Simulation summary

Calculations on the band of the antisymmetric Si-H stretch of SiH3 bonded to Si (2 modes per cell) at the reacting site after the step Si2H6(g) → Si2H5* + H* (at the two atoms of one dimer (bare Si and bare Si)) on otherwise H-terminated Si(001)-2×1 (cell area 2.4 nm²) with rev-vdW-DF2 (remark: the product may have lower forms) yield a mean length of the stretching bonds of 1.496 Å.

With r²SCAN + T-matrix and Boltzmann transport, we obtain for Bi on Si's site in 3C-SiC (F-43m) (charge +1, no free-carrier scattering, 1e20 defects/cm³) (remark: this method missed its lab check on dopants that give free carriers; the defect's scattering is probably a little low) a lattice thermal conductivity at 300 K (with only the defect's force-constant change) of 362 W/(m K).